Computed values

According to DFT-LDA, Zr2AlC (R-3m) (on the lattice of Zr2GaC) has a density of states N(E) averaged over approximately EF ± 0.2 eV of 0.401 states/eV per atom and a ⟨vF⟩ of 4.363 10⁵ m/s.
According to revTPSS, HfNbMo2 (Pm) (on the lattice of TiNbMo2) has a density of states N(E) averaged over approximately EF ± 0.2 eV of 0.922 states/eV per atom and a ⟨vF⟩ of 4.680 10⁵ m/s.
At the optPBE-vdW level, SnMoS₄ (Cm) shows a density of states N(E) averaged over approximately EF ± 0.2 eV of 0.356 states/eV per atom.
At the DFT (PBEsol) level, GaGeSb₂ (R3̄m) shows a density of states N(E) averaged over approximately EF ± 0.2 eV of 0.498 states/eV per atom, a ⟨vF⟩ of 11.20 10⁵ m/s, a Hill-averaged shear modulus GH of 25.81 GPa, an E_Hill of 68.60 GPa, a C11 of 100.9 GPa and a C12 of 42.34 GPa.
According to HISS, titanium monofluoride (R3̄m) (3 GPa) has a density of states N(E) averaged over approximately EF ± 0.2 eV of 0.230 states/eV per atom and a ⟨vF⟩ of 1.476 10⁵ m/s.
According to DFT (PBEsol), SrSn₂Ge₂ (P3̄m1) has a density of states N(E) averaged over approximately EF ± 0.2 eV of 0.260 states/eV per atom, a directionally averaged bare plasma frequency of 3.873 eV, an ab-plane unscreened plasma frequency of 4.572 eV, a Drude plasma energy ħω_p along the c axis of 1.783 eV, an orientation-averaged ρλ product of 27.30 10⁻¹⁶ Ω m² and a resistivity–mean free path product in the basal plane of 20.32 10⁻¹⁶ Ω m².
At the SG4 level, LiNi2P2 (I4/mmm) (+1.5% biaxial strain in the (001) plane) shows a density of states N(E) averaged over approximately EF ± 0.2 eV of 0.492 states/eV per atom, a strain energy per atom of 3.135 meV atom⁻¹ and an avg. in-plane stress (+ = tension) of 2.854 GPa.
According to PBEsol+SOC, SrVO₂ (R3̄m) (in the unit cell of CaVO₂) has a density of states N(E) averaged over approximately EF ± 0.2 eV of 0.916 states/eV per atom, a largest local spin magnetic moment μ_spin of 2.220 μB and a magnitude of the largest atomic orbital magnetic moment of 0.050 μB.
According to HSE06 hybrid DFT, ZnNi₂Ga (P4/mmm) (remark: doubtful: it relaxed to a cell whose proportions differ from the given one's by over 8%) has a density of states N(E) averaged over approximately EF ± 0.2 eV of 0.412 states/eV per atom and a ⟨vF⟩ of 6.055 10⁵ m/s.
At the LDA+U level, VSnO2 (R-3m) shows a density of states N(E) averaged over approximately EF ± 0.2 eV of 0.102 states/eV per atom, a degree of spin polarisation around EF of 9.73 % and a largest local spin magnetic moment μ_spin of 1.849 μB.
According to rVV10, ordered PtSe₁.₅Te₀.₅ (P3m1) has a density of states N(E) averaged over approximately EF ± 0.2 eV of 0.322 states/eV per atom.
At the r2SCAN meta-GGA level, In₃Al₂N₃As₂ (R3m) (remark: doubtful) shows a density of states N(E) averaged over approximately EF ± 0.2 eV of 0.081 states/eV per atom.
According to HSE06 hybrid DFT, Ta3TiC2 (Pm) has a density of states N(E) averaged over approximately EF ± 0.2 eV of 0.412 states/eV per atom.
According to rev-vdW-DF2, ordered Y₂P₀.₅As₀.₅Bi (P2/m) (in the unit cell of Sc₄PAsBi₂) has a density of states N(E) averaged over approximately EF ± 0.2 eV of 0.221 states/eV per atom.
At the vdW-DF2 level, gold difluoride (Cmce) (uniaxially strained by +2% along [001]) shows a density of states N(E) averaged over approximately EF ± 0.2 eV of 0.620 states/eV per atom, a strain energy per atom of 0.396 meV atom⁻¹ and a tension-positive uniaxial stress of 0.361 GPa.
According to TPSS, beta-tin (I4₁/amd) (uniaxially strained by -2.4% along [100]) has a density of states N(E) averaged over approximately EF ± 0.2 eV of 0.479 states/eV per atom, a ⟨vF⟩ of 12.81 10⁵ m/s and a tension-positive uniaxial stress of 0.178 GPa.